Computed values

Task: estimate the LAK on r2SCAN geometries result for a Ga atom (with a share of the trapped electrons; neighbours O at 1.85, 1.88 and 1.89 Å; nearest metal Zn at 2.45 Å; 4.6 Å from the defect) at interstitial H (charge -1; as a hydroxyl; nearest metals Zn at 2.6 Å, Zn at 2.7 Å, In at 3.0 Å, Ga at 3.5 Å and In at 3.8 Å) in low-density a-InGaZnO4 (ρ = 4.75 g/cm³) (remark: such values missed their lab check; a learned potential made the glass; the structure isn't a minimum in HSE06; metals trap two of the electrons, and in HSE06 such forms are almost never as stable as charge +1; includes a lasting rearrangement of the glass).
Answer: C_Q(⁷¹Ga) -17.3 MHz and η_Q 0.33

Q: What does HSE06 on r2SCAN geometries give for a Ga atom (bonded to 4 O; 3.77 Å from the defect) at an O vacancy (charge 0; the missing O was bonded to 3 Ga; nearest metals Ga at 1.4 Å, Ga at 1.6 Å, Ga at 2.8 Å, Ga at 3.2 Å and Ga at 3.4 Å) in amorphous indium-gallium oxide (1:5 In:Ga) (remark: such values missed their lab check; a learned potential made the glass)?
A: The C_Q(⁷¹Ga) is 13.6 MHz.

Q: What does r2SCAN meta-GGA give for a Ga atom (bonded to 4 O; 3.97 Å from the defect) at an O vacancy holding one H (charge +1; as H on metal; the missing O was bonded to 1 In and 2 Ga; nearest metals Ga at 1.9 Å, In at 2.2 Å, Ga at 2.3 Å, Ga at 3.1 Å and Ga at 3.7 Å) in amorphous indium-gallium oxide (1:2 In:Ga) (remark: such values missed their lab check; a learned potential made the glass)?
A: The C_Q(⁷¹Ga) is 6.5 MHz and the η_Q is 0.75.

Task: estimate the r2SCAN with semicore states result for a Ga atom (bonded to 5 O at 1.90 to 2.03 Å) in amorphous Ga2O3 (defect-free, quenched sample 6) (remark: such values missed their lab check; a learned potential made the glass).
Answer: C_Q(⁷¹Ga) 17.1 MHz

Task: estimate the LAK on r2SCAN geometries result for a Ga atom (bonded to 4 O; 3.27 Å from the defect) at an O vacancy holding two H (charge 0; as two H on metals; the missing O was bonded to 2 Ga and 1 Zn; nearest metals Ga at 1.8 Å, Zn at 2.0 Å, Zn at 3.0 Å, Zn at 3.1 Å and Ga at 3.2 Å) in amorphous Ga-Zn oxide (Ga:Zn = 1:1) (remark: such values missed their lab check; a learned potential made the glass; includes a lasting rearrangement of the glass).
Answer: C_Q(⁷¹Ga) 5.9 MHz

Task: estimate the LAK on r2SCAN geometries result for a Ga atom (bonded to 5 O; 3.31 Å from the defect) at an O vacancy holding one H (charge +1; as H on metal; the missing O was bonded to 3 Ga; nearest metals Ga at 1.7 Å, Ga at 2.3 Å, Ga at 2.5 Å, Ga at 2.9 Å and Ga at 3.3 Å) in amorphous gallium-zinc oxide (5:1 Ga:Zn) (remark: such values missed their lab check; a learned potential made the glass).
Answer: C_Q(⁷¹Ga) 14.6 MHz

Q: What does LAK on r2SCAN geometries give for a Ga atom (bonded to 5 O at 1.83 to 2.22 Å) in amorphous In-Ga-Zn oxide (In:Ga:Zn = 2:3:1) (defect-free, quenched sample 3) (remark: such values missed their lab check; a learned potential made the glass)?
A: The C_Q(⁷¹Ga) is -18.7 MHz.

Task: estimate the LAK on r2SCAN geometries result for a Ga atom (bonded to 5 O; 2.49 Å from the defect) at interstitial H (charge -1; as a hydroxyl; nearest metals Ga at 2.4 Å, Ga at 2.5 Å, Ga at 2.6 Å, Ga at 3.0 Å and In at 3.1 Å) in amorphous 1:4:1 indium-gallium-zinc oxide (remark: such values missed their lab check; a learned potential made the glass; metals trap two of the electrons, and in HSE06 such forms are almost never as stable as charge +1).
Answer: C_Q(⁷¹Ga) 14.5 MHz